Simulation summary

We ran finite-field PBEsol on those unreacted O-H bonds that were held in place (4 per cell) around the step O-H* + HfCp(NMe2)3 → O-Hf(C5H5)(NMe2)2* + HNMe2 on OH-terminated α-cristobalite SiO2(101) with 4.9 single Si-OH groups per nm² (1.6 nm² cell) (remark: not checked against measurements; the product may have lower forms; each bond is taken as a local mode) and found that its total IR intensity of their stretching modes after the reaction step (electric field normal to the surface) is 14 km/mol.